Simulation summary

With v2-sregTM, we obtain for Au4InSn2 in Pbam (remark: doubtful) a N(E) within ~0.4 eV of EF of 0.318 states/eV per atom. Calculations on the (110) surface of MgNi2Al in P4/mmm (4.1 Å film) with HSEsol yield a N(E) within ~0.2 eV of EF of 0.468 states/eV per atom. Calculations on K5LiSb2 in R-3m with PET-OMAD-S+D3(BJ) (machine-learned potential) yield an elastic tensor component C44 of 3.12 GPa and a Poisson's ratio from the Hill-averaged bulk and shear moduli of 0.302. Calculations on the (110) surface of Y3Rh2In in P4/mmm (4.8 Å film) with DFT-PBEsol (remark: doubtful) yield a N(E) within ~0.2 eV of EF of 0.683 states/eV per atom. With DFT-PBEsol, we obtain for a bismuth-on-arsenic substitution (Bi_As) (8-fold site) in WAs2 in C2/m (substitution level 1/24) a N(E) within ~0.4 eV of EF of 0.409 states/eV per atom. Calculations on a carbon-on-selenium substitution (C_Se) in Zr3Se2 in I4/mmm (x_C = 6.25%) with DFT (r2SCAN) yield an a of 3.610 Å, a cell length c of 16.86 Å, an average nearest-neighbor distance at the 5-coordinate dopant site of 2.326 Å and a ΔV/V (per-atom volumes) of -1.749 %. With DFT (r2SCAN), we obtain for Al2S2Se in I41md a bulk modulus B of 33 GPa. With MACE-MPA-0 (machine-learned potential), we obtain for Au5Ag6Ga(001) in Immm (11.9 Å thick) a surface energy σ of 0.79 J/m². Calculations on CsHgBrICl in P21/m with DFT-PBEsol yield a volume per atom of 42.0 Å³/atom. With r2SCAN+D3(BJ), we obtain for GaAlSe3 in Cmc21 a volume per atom of 22.7 Å³/atom. With PBEsol+DMFT, we obtain for Ti2Nb2CN3(110) in P4mm (4.3 Å thick) a largest lasting magnetic moment of any d shell in the paramagnetic regime of 0.120 Bohr magnetons, a highest instantaneous on-site magnetic moment of the d electrons of 1.651 Bohr magnetons and a m*/m_band of 1.139. With DFT (r2SCAN), we obtain for Ba4CuZn(101) in P4/mmm (11.5 Å thick) a surface energy σ of 0.44 J/m². Calculations on Sr2P(001) in Fd-3m (12.5 Å thick) with optB88-vdW yield a work function Φ of 2.69 eV. With DFT (LDA), we obtain for Pb2SnSSe2 in P-3m1 (remark: doubtful: it includes the strain energy of another functional's geometry) a ΔEf of -0.52 eV per atom. With DFT-PBEsol, we obtain for a neutral missing sulfur atom (v_S) (site 1 of 5) in CdZn5S5Se in Cm (relative to the pure elements, supercell of 36 atoms) a formation enthalpy of 2.98 eV. With PBEsol+DMFT, we obtain for Ni3PtPd3Al in C2/c a theoretical electronic band gap of 0.00 eV. Calculations on the (010) surface of PbSnS2 in C2/m (8.2 Å film) with DFT-PBEsol yield a surface energy σ of 0.24 J/m². With PET-OMat-S (machine-learned potential), we obtain for BeCdSe2 in I-42d (remark: without LO-TO splitting) a top zone-centre optical mode of 479 cm⁻¹. Calculations on Ga8TeSe3S4 in Pm with HSE06+D3(BJ) yield a theoretical max. energy gap near EF of 1.852 eV and a theoretical HOMO-LUMO gap of 1.852 eV. Calculations on a (001) film of ScNbGe (about 7 Å thick (on the ordered crystal's own axes), with La for the outermost Sc) with BEEF-vdW yield a work function Φ of 2.94 eV. With hybrid DFT (HSE06), we obtain for Se substituting for P (site 2 of 2) in Cd2Sn2P3Sb in C2 (1 in 12) (remark: doubtful) an energy of substitution of 0.07 eV. Calculations on Ag2PO4(001) in Fddd (8.9 Å thick) with DFT-PBEsol yield a mean NN distance of 1.707 Å, an extent of the slab's atomic coordinates along the surface normal of 7.969 Å and a closest atom–atom distance of 1.538 Å. Calculations on NiCu in C2/m with DFT (r2SCAN) yield a N(E) within ~0.2 eV of EF of 0.969 states/eV per atom, an average Fermi velocity of 2.711 10⁵ m/s, a spin polarisation near the Fermi level of -63.26 % and a max. atomic spin moment ms of 0.426 Bohr magnetons. Calculations on La4SbSeS2 in Pmmm with DFT (r2SCAN) yield a mean bond length at the S site for 6-fold coordination of 3.066 Å.